Computed values

[r2SCAN+D3(BJ)] PtPd2Te3Se3 (space group R3): mean atomic volume = 22 Å3/atom
[r2SCAN] TaIrGe (space group Pnma): mean atomic volume = 15 Å3/atom
[EAM (force field)] Pd2Au2Ag3 (space group C2/m): mean atomic volume = 16 Å3/atom
[r2SCAN] CeSn (space group P63/mmc): mean atomic volume = 33 Å3/atom